We ran PET-OMat-S (machine-learned potential) on IrPd2Ni3Si3 (space group Amm2) and found that its formation energy from the elements is -0.60 eV/atom. When a 2D slab of Sb2STe2 (space group R3m) (1 layer) is calculated with PET-OMAD-S+D3(BJ) (machine-learned potential), the formation energy from the elements is -0.04 eV/atom. We ran GGA-PBEsol on HfZr2CN2 (space group P-3m1) and found that its formation energy from the elements is -1.67 eV/atom. We ran PBE+D3(BJ) on NbWS4 (space group Cm) and found that its formation energy from the elements is -1.06 eV/atom.